DFT results

Formula	Method	Remark	Shortest adatom–Ru bond length at the saddle point of the hop with the lowest activation energy [Å]	Perpendicular height at the transition state for the most favourable hop, referenced to the clean surface's highest atom [Å]	q_Bader(TS), lowest-barrier hop [e]	Magnitude of the Hirshfeld atomic spin population N↑ − N↓ of the adatom at the easiest hop's saddle point [μ_B]
a single W adatom on Ru(0001) with Si in a quarter of its top layer	PBEsol	the added element's arrangement is assumed	2.23	1.63	0.39	0.00